DFT results

At the PET-MAD-S 1.6 (machine-learned potential) level, AlGaAs2 (space group P1) shows an energy relative to the P3m1 order of 1.080 meV/atom.
At the r2SCAN+D3(BJ)-ATM level, Na4CuPdF8 (space group P-1) (+2.4% biaxial strain in the (001) plane, other dimensions held) shows a magnetic moment of 0.07 μB/atom.